According to PBEsol on HSE06 geometries, Lu$_\text{Hf}$ in monoclinic hafnium(IV) oxide (charge 0, spin 1/2, about C1 symmetry, nucleus: Hf with 7 O at 2.04 to 2.22 Å, 2.21 Å from the atom with the most spin) (remark: a lower, rearranged state exists; the isotropic part lacks core polarization) has an isotropic hyperfine coupling constant of ¹⁷⁷Hf of -10.3 MHz and a ¹⁷⁷Hf anisotropic hyperfine parameter b (A∥ = a + 2b) of -0.34 MHz.
According to DD-PBE0 on HSE06 geometries, Al on Zr's site next to Al on Zr's site in HfZrO4 (Pc) (polar orthorhombic phase, Hf and Zr in alternate (001) planes, charge -1, spin 1/2, about C1 symmetry, nucleus: Hf with 7 O at 2.03 to 2.32 Å, 2.21 Å from the atom with the most spin) (remark: this charge is never the stable one; the isotropic part lacks core polarization) has an isotropic hyperfine coupling constant of ¹⁷⁷Hf of -11.1 MHz and a ¹⁷⁷Hf anisotropic hyperfine parameter b (A∥ = a + 2b) of -0.36 MHz.